Calculated properties

Q: What does HSE06 give for a complex of Hf-site Lu and O-site N in monoclinic hafnium dioxide (remark: the host may rearrange around Lu_Hf–N_O(+3))?
A: The binding energy E_b for (Lu_Hf-N_O)^{3+} formed from Lu_Hf^{-} + N_O^{4+} (positive means attraction) is 1.16 eV.